Simulation summary

compound & space group & system & method & result \\
\hline
W3VS7Se & No. 156 & neutral S-site vacancy (site 6 of 7), 36 atoms per supercell & HSE06+D3(BJ) & electronic density of states near the Fermi level (within about 0.4 eV) 0.058 states/eV per atom; DOS spin polarization near EF 15.83 %; total spin moment per cell 3.113 Bohr magnetons; highest spin magnetic moment among all atomic sites 1.124 Bohr magnetons \\
Hf3Zr3CN3 & No. 1 & Ti dopant on a Zr site (next to 2 C and 4 N), on 1 of 9 sublattice sites & r²SCAN+SOC & electronic density of states near the Fermi level (within about 0.4 eV) 0.527 states/eV per atom \\
BaMg8Al4 & No. 139 & Cd dopant on a Mg site (10-fold site), on 1 of 32 sublattice sites & MS-PBEl & electronic density of states near the Fermi level (within about 0.4 eV) 0.375 states/eV per atom \\
ZrSiP2 & No. 6 & Sn dopant on a Si site, doped with 25% tin & PBEsol & electronic density of states near the Fermi level (within about 0.4 eV) 0.091 states/eV per atom \\
PdAu14In & Amm2 & - & r²SCAN+D3(BJ)-ATM+SOC & electronic density of states near the Fermi level (within about 0.4 eV) 0.287 states/eV per atom \\
Sc3GaO & P63/mmc & In substituting for Ga, 1 in 6 & PBEsol & electronic density of states near the Fermi level (within about 0.4 eV) 0.799 states/eV per atom \\
Y2CuNi3Ge4 & No. 115 & - & HISS & electronic density of states near the Fermi level (within about 0.4 eV) 0.296 states/eV per atom \\
NbWMo2 & No. 123 & neutral Mo-on-Nb antisite, 32 atoms per supercell & HSE06 & electronic density of states near the Fermi level (within about 0.4 eV) 0.388 states/eV per atom \\
β-MoB2 & No. 166 & Mn dopant on a Mo site, on 1 of 8 sublattice sites & r2SCAN & electronic density of states near the Fermi level (within about 0.4 eV) 0.296 states/eV per atom \\
HfZrS2Te2 & C2/m & - & r²SCAN+D3(BJ) & electronic density of states near the Fermi level (within about 0.4 eV) 0.301 states/eV per atom \\
D88 Ti5Si3 & - & Nb dopant on a Ti site (15-fold site), doped with 10% niobium & WC & electronic density of states near the Fermi level (within about 0.4 eV) 0.778 states/eV per atom \\
Zr5P2Se4 & C2/m & neutral Se vacancy (3-fold site), 33-atom cell & rVV10 & electronic density of states near the Fermi level (within about 0.4 eV) 0.426 states/eV per atom \\
Ti2Pd2InGa & No. 187 & - & mBEEF & electronic density of states near the Fermi level (within about 0.4 eV) 0.684 states/eV per atom \\
ScAlGe & No. 129 & - & LDA & electronic density of states near the Fermi level (within about 0.4 eV) 0.517 states/eV per atom \\
Ce3FeAlS7 & P63 & - & PBEsol+SOC & electronic density of states near the Fermi level (within about 0.4 eV) 1.933 states/eV per atom; highest spin magnetic moment among all atomic sites 2.159 Bohr magnetons; largest orbital moment magnitude on any atom 0.608 Bohr magnetons \\
TaSiTe & No. 129 & - & r²SCAN+rVV10 & electronic density of states near the Fermi level (within about 0.4 eV) 0.406 states/eV per atom \\